Simulation summary

Task: estimate the G0W0@r²SCAN + r²SCAN+rVV10 relaxation energies result for molybdenum-site iridium (Ir_Mo) in 2H-MoS2 (remark: spin-orbit coupling matters here, and is left out; less sure for a partly filled d or f shell; not converged with the cell's size; not checked against measurements).
Answer: charge-state transition level (+/0) referenced to the VBM 0.48 eV and charge-state transition level (0/-) referenced to the VBM 0.81 eV

Q: What does r2SCAN give for O interstitial in amorphous In-Ga-O (In:Ga = 3:1) (at a site where it rests at charge 0 as a peroxide ion, with O bonded to In at 2.12 Å, In at 2.13 Å, In at 2.63 Å, and O bonded to In at 2.16 Å, In at 2.41 Å, In at 2.54 Å) (remark: a learned potential made the glass; not checked against measurements, and a related check on crystals missed; one site in one model)?
A: The charge-state transition level (0/2-) referenced to the VBM is 0.82 eV.

Q: What does r²SCAN+rVV10 give for adjacent Se vacancies in the same plane of free-standing monolayer 1T-PtSe2 (remark: an unsure charge correction; such values missed their lab check)?
A: The charge-state transition level (2+/+) referenced to the VBM is -0.56 eV, the charge-state transition level (2+/+) under the CBM is 2.13 eV and the defect level ε(+2/+1) with respect to the vacuum level is -6.51 eV.

Q: What does r²SCAN with HSE06 band edges give for C on Zr's site in ZrO2 [P42/nmc] (remark: an unsure finite-size correction; the host's gap may be too narrow; the carriers probably lie mostly on the host's atoms)?
A: The charge-state transition level (0/4-) referenced to the VBM is 4.47 eV and the charge-state transition level (0/4-) under the CBM is 1.24 eV.